r2SCAN run on Fe9CoPt2 intermetallic in P2/m, neutral vacant Fe site (site 6 of 6), supercell of 24 atoms (remark: doubtful: a label or description may not fit the structure that was computed) finished: mean outward shift of the defect site's first shell of neighbours = -0.024 Å
PBEsol run on NaAg2 in Fd-3m, neutral Na vacancy, 24-atom cell finished: mean outward shift of the defect site's first shell of neighbours = -0.022 Å, largest shift of a host atom = 0.159 Å
r2SCAN run on PdAuAg6 intermetallic in P4/mmm, neutral antisite Au on the Pd sublattice, supercell of 32 atoms finished: mean outward shift of the defect site's first shell of neighbours = 0.018 Å, largest shift of a host atom = 0.021 Å
PBEsol run on AlIn2GaAs2Sb2 in Pmm2, neutral vacant In site, supercell of 32 atoms finished: mean outward shift of the defect site's first shell of neighbours = -0.412 Å, largest shift of a host atom = 0.582 Å
PBEsol run on SnSi4C5 in I-4, neutral antisite Sn on the Si sublattice, supercell of 30 atoms finished: mean outward shift of the defect site's first shell of neighbours = 0.205 Å, largest shift of a host atom = 0.215 Å
PBEsol run on indium gallium aluminum phosphide (InGaAl2P4) in R3m, neutral antisite P on the Ga sublattice, supercell of 32 atoms finished: mean outward shift of the defect site's first shell of neighbours = -0.042 Å, largest shift of a host atom = 0.135 Å
r2SCAN run on MgHf2N3I in P4/mmm, neutral vacant N site (6-fold site), supercell of 28 atoms finished: mean outward shift of the defect site's first shell of neighbours = 0.085 Å, largest shift of a host atom = 0.237 Å
PBEsol run on CaFeOS in P63mc, neutral Ca vacancy, 32-atom cell (remark: not the ground state) finished: mean outward shift of the defect site's first shell of neighbours = 0.227 Å, largest shift of a host atom = 0.228 Å
PBE+D3(BJ) run on TaW2MoS8 in P3m1, neutral S-on-W antisite (site 2 of 2), 36-atom cell finished: mean outward shift of the defect site's first shell of neighbours = 0.054 Å, largest shift of a host atom = 0.103 Å
rev-vdW-DF2 run on WMo3Te8 in Pmm2, neutral Te vacancy (site 3 of 4), 24-atom cell finished: mean outward shift of the defect site's first shell of neighbours = -0.082 Å, largest shift of a host atom = 0.102 Å
r2SCAN run on delta-MoN in P63mc, neutral Mo vacancy (site 1 of 2), 32-atom cell finished: mean outward shift of the defect site's first shell of neighbours = 0.005 Å, largest shift of a host atom = 0.171 Å
r2SCAN run on Li2Ga2SiGe in P-4m2, neutral Ga-on-Si antisite, 24-atom cell finished: mean outward shift of the defect site's first shell of neighbours = 0.002 Å, largest shift of a host atom = 0.045 Å
PBE run on GaAlPSb in R3m, neutral vacant P site, supercell of 28 atoms finished: mean outward shift of the defect site's first shell of neighbours = -0.542 Å, largest shift of a host atom = 2.312 Å
PBEsol run on tetragonal SrTiO3, neutral antisite Ti on the Sr sublattice, supercell of 40 atoms finished: mean outward shift of the defect site's first shell of neighbours = -0.088 Å, largest shift of a host atom = 0.569 Å
PBE run on calcium zinc silicide (CaZn2Si2) in Imm2, neutral vacant Si site (4-fold site), supercell of 25 atoms finished: mean outward shift of the defect site's first shell of neighbours = 0.009 Å, largest shift of a host atom = 0.096 Å
PBE run on sodium gadolinium bromide (Na3GdBr6) in R3, neutral vacant Na site (site 2 of 3), supercell of 30 atoms finished: mean outward shift of the defect site's first shell of neighbours = 0.072 Å, largest shift of a host atom = 0.179 Å